crystal  symmetry  method  shear modulus [GPa]  Young's modulus [GPa]
CuAuO3  Cc  r²SCAN  48  126